low-density non-crystalline SiO2, reaction Si-O + HF → Si-F + H-O of one molecule with one Si-O bond, for one representative 1.61 Å Si–O bond, attacked Si coordinated by 4 O, leaving O by 2 Si, Si–O–Si angle 146° / r²SCAN+rVV10 (remark: the glass is a bond-switching model) / ZPVE contribution to the reactant-complex energy (w.r.t. the infinitely separated molecule and glass) 0.07 eV
a-Si2N2O, reaction Si-N + HF → Si-F + H-N of one molecule with one Si-N bond, for one typical Si–N bond of length 1.75 Å, Si bound to 1 O and 3 N, departing N bound to 3 Si, Si–N–Si angles of 87° and 134° to this bond / r²SCAN+rVV10 (remark: a learned potential made the glass) / ZPVE contribution to the reactant-complex energy (w.r.t. the infinitely separated molecule and glass) 0.07 eV
borophosphosilicate glass (BPSG) with 3 B and 2 P atoms per 14 Si atoms (Si28B6P4O75 cell), reaction Si-O + HF → Si-F + H-O of one molecule with one Si-O bond, for one representative 1.62 Å Si–O bond, attacked Si coordinated by 4 O, leaving O by 2 Si, Si–O–Si angle 143° / r²SCAN+rVV10 (remark: the glass is a bond-switching model) / ZPVE contribution to the reactant-complex energy (w.r.t. the infinitely separated molecule and glass) 0.08 eV / zero-point energy correction to the reaction energy (relative to the free gas and the empty glass) 0.10 eV
a-Si4O5N2, reaction Si-O + H2O → Si-OH + H-O of one molecule with one Si-O bond, a single typical 1.61 Å bond between the attacked Si (bound to 3 O, 1 N) and the leaving O (bound to 2 Si, bond angle 149°) / r²SCAN+rVV10 (remark: a learned potential made the glass) / ZPVE contribution to the reactant-complex energy (w.r.t. the infinitely separated molecule and glass) 0.10 eV / zero-point correction to E_TS, with the free gas and the empty glass as reference 0.07 eV